DFT results

The band of the antisymmetric Mo-F stretch of F bonded to Mo (mixed with the Mo-O stretch of OH bonded to Mo; bend of OH bonded to two Al; the higher in wavenumber of 2 such; one mode per cell) at the reacting site after the step O-MoF5* + H2O → O-MoF4(OH)* + HF (earlier: MoF6 binds at O-H and loses F as HF) on hydroxyl-terminated α-Al2O3(0001) (15.3 μ-OH/nm²) (1.4 nm² cell) was studied in PBEsol (remark: not checked against measurements; the product may have lower forms; less sure, as it couples to atoms that were held; rough, from few k-points), where its infrared band strength per cell, summed over the two in-plane axes equals 250 km/mol.
The band of the symmetric Zn-F stretch of F bonded to two Zn (mixed with the skeletal bend at Zn bonded to two F and two O; 4 modes per cell) on fluorinated wurtzite ZnO(10-10), with 11.9 F per nm² (1.3 nm² cell) was studied in r2SCAN+rVV10 (remark: not checked against measurements), where its IR intensity per cell from the dynamic dipole normal to the surface equals 190 km/mol.
Within PBEsol, the band of the bend of SiH bonded to three Si (2 modes per cell) at the reacting site before the step Si-H* + HfCl4 → Si-HfCl3* + HCl on Si(111):H with one H on every atop site (1.2 nm² cell) (remark: not checked against measurements; rough, from few k-points) is found to have an infrared band strength per cell, summed over the two in-plane axes of 620 km/mol.
Within r2SCAN+rVV10, the band of the scissor of NH2 bonded to Si (7 modes per cell) at the reacting site before the step N-H* + MoCl5 → N-MoCl4* + HCl on β-Si3N4(0001) surface terminated with 6.0 NH2 and 6.0 NH per nm² (1.5 nm² cell) (remark: not checked against measurements) is found to have an IR intensity per cell from the dynamic dipole normal to the surface of 210 km/mol.
The band of the O-H stretch of weakly hydrogen-bonded OH bonded to two Hf (2 modes per cell) at the reacting site after the step O-H* + HfCl4 → O-HfCl3* + HCl on hydroxylated monoclinic HfO2(001), with 7.6 bridging OH per nm² (1.1 nm² cell) was studied in r2SCAN+rVV10 (remark: not checked against measurements; the product may have lower forms), where its IR intensity per cell from the dynamic dipole normal to the surface equals 65 km/mol.
The band of the symmetric C-H stretch of CH3 bonded to O (2 modes per cell) at the reacting site after the step O-H* + Si(nPr)(OMe)3 → O-Si(nPr)(OMe)2* + MeOH on hydroxylated (101) face of α-cristobalite SiO2 with 4.9 OH nm⁻² present as single silanols (1.6 nm² cell) was studied in r2SCAN+rVV10 (remark: not checked against measurements; the product may have lower forms), where its IR intensity per cell from the dynamic dipole normal to the surface equals 48 km/mol.
The band of the bend of H bonded to two Si (the lower in wavenumber of 2 such; one mode per cell) at the reacting site after the step H* + H* → H2(g) (with both atoms from the first of two neighbouring top atoms that aren't dimerised (SiH-H and SiH-H); each site atom also has an outer H) on H-covered Ge(001)-2×1, with its top layer of Si (2.6 nm² cell) was studied in rev-vdW-DF2 (remark: not checked against measurements; the product may have lower forms), where its IR intensity per cell from the dynamic dipole normal to the surface equals 0.0 km/mol.
Within PBEsol, the band of the rock of CH3 bonded to Si (mixed with the antisymmetric Si-C stretch of CH3 bonded to Si; the 3rd highest in wavenumber of 3 such; 3 modes per cell) at the reacting site after the step Si-H* + SiMe3(NMe2) → Si-SiMe3* + HNMe2 on H-terminated Si0.5Ge0.5(100)-(2×1) (one H per dimer atom) (1.2 nm² cell) (remark: not checked against measurements; one random arrangement of the alloy; the product may have lower forms) is found to have an IR intensity per cell from the dynamic dipole normal to the surface of 0.2 km/mol.
The band of the O-H stretch of weakly hydrogen-bonded OH bonded to Hf and three Mg (2 modes per cell) at the reacting site after the step O-H* + HfCl4 → O-HfCl3* + HCl on hydroxylated MgO(111), with 13.1 bridging OH per nm² (0.9 nm² cell) was studied in PBEsol (remark: not checked against measurements; the product may have lower forms), where its IR intensity per cell from the dynamic dipole normal to the surface equals 14 km/mol.
The band of the symmetric Si-Cl stretch of Cl bonded to Si (mixed with the Si-Si stretch of SiH bonded to two Cl and Si; one mode per cell) at the reacting site after the step SiH2Cl2(g) → SiHCl2* + H* (at the two atoms of one dimer (bare Si and bare Si)) on clean Si0.25Ge0.75(001)-2×1 (2.5 nm² cell) was studied in PBEsol (remark: not checked against measurements; the product may have lower forms; rough, from few k-points), where its infrared band strength per cell, summed over the two in-plane axes equals 2.5 km/mol.